Simulation summary

Ca2NI (P63/mmc, no. 194), at 1.5 GPa; r2SCAN meta-GGA (remark: without LO-TO splitting); top zone-centre optical mode: 480 cm-1
marcasite-type FeSe2 (Pnnm); DFT (PBEsol) (remark: without LO-TO splitting); top zone-centre optical mode: 327 cm-1